{"compound": "rhombohedral GaBP2", "space_group": "R3m", "system": "neutral phosphorus on the boron site, 28-atom cell, μ_i = μ_i(pure element)", "method": "SevenNet-l3i5 (machine-learned potential)", "formation energy E_f [eV]": 0.12}
{"compound": "orthorhombic Zr3Hf3N8", "space_group": "Imm2", "system": "neutral hafnium vacancy defect (6-fold site), 28-atom cell, μ_i = μ_i(pure element)", "method": "BLYP", "remark": "doubtful: it includes the strain energy of another functional's geometry", "formation energy E_f [eV]": 10.52}
{"compound": "orthorhombic Mo3ReS8", "space_group": "Pmm2", "system": "neutral sulfur vacancy defect (site 4 of 4), 24-atom cell, μ_i = μ_i(pure element)", "method": "optB88-vdW", "formation energy E_f [eV]": 2.11}
{"compound": "rhombohedral PtTe", "space_group": "R-3m", "system": "neutral platinum on the tellurium site, Te-rich environment, 28 atoms per supercell", "method": "PBEsol", "remark": "doubtful", "formation energy E_f [eV]": 2.96}
{"compound": "tetragonal W2Ge3", "space_group": "I4/mmm", "system": "neutral germanium vacancy defect (14-fold site), Ge-rich environment, 25 atoms per supercell", "method": "PET-OMAD-S (machine-learned potential)", "formation energy E_f [eV]": 1.88}
{"compound": "willemite-II Si3N4", "system": "neutral nitrogen vacancy defect, N-rich environment, 28 atoms per supercell", "method": "PET-OMat-S+D3(BJ) (machine-learned potential)", "formation energy E_f [eV]": 4.80}
{"compound": "Zn3In2S6", "space_group": "P3m1", "system": "neutral In vacancy (6-fold site), 33-atom cell, from the pure elements", "method": "SevenNet-0 (machine-learned potential)", "remark": "doubtful: it includes the strain energy of another functional's geometry", "formation energy E_f [eV]": 4.00}
{"compound": "BiSbN2F2", "space_group": "C2/c", "system": "neutral Bi-on-Sb antisite, 24-atom cell, from the pure elements", "method": "PBE+D3(BJ)", "formation energy E_f [eV]": 1.68}
{"compound": "orthorhombic Sn2Si5Ge7", "space_group": "Imm2", "system": "neutral germanium on the tin site, 28-atom cell, μ_i = μ_i(pure element)", "method": "PET-MAD-S 1.6 (machine-learned potential)", "formation energy E_f [eV]": -0.16}
{"compound": "δ-MoN", "space_group": "P63mc", "system": "neutral N vacancy (site 1 of 2), 32-atom cell, N-rich", "method": "PBEsol", "formation energy E_f [eV]": 1.91}
{"compound": "TaPt3SSe7", "space_group": "P3m1", "system": "neutral Pt vacancy (site 3 of 3), 36-atom cell, from the pure elements", "method": "PBE+D3(BJ)", "formation energy E_f [eV]": 3.02}
{"compound": "trigonal SnGe", "space_group": "P3m1", "system": "neutral tin vacancy defect (site 2 of 4), Sn-rich environment, 32 atoms per supercell", "method": "r2SCAN", "remark": "doubtful: it includes the strain energy of another functional's geometry", "formation energy E_f [eV]": 3.01}
{"compound": "CoPdNi", "space_group": "P3m1", "system": "neutral Ni vacancy, 27-atom cell, from the pure elements", "method": "PBEsol", "formation energy E_f [eV]": 1.78}
{"compound": "monoclinic W4SeTe7", "space_group": "Pm", "system": "neutral selenium on the tellurium site (site 4 of 7), 24-atom cell, μ_i = μ_i(pure element)", "method": "PET-MAD-S 1.6 (machine-learned potential)", "remark": "doubtful: it includes the strain energy of another functional's geometry", "formation energy E_f [eV]": -0.79}
{"compound": "trigonal In3AlPAs3", "space_group": "P3m1", "system": "neutral aluminum on the phosphorus site, 32-atom cell, μ_i = μ_i(pure element)", "method": "LAK", "remark": "doubtful: it includes the strain energy of another functional's geometry", "formation energy E_f [eV]": 3.55}
{"compound": "α-WSi2", "system": "neutral tungsten vacancy defect, 27-atom supercell at -2.4% equibiaxial strain parallel to (001), W-rich growth conditions", "method": "PBE", "formation energy E_f [eV]": 2.85}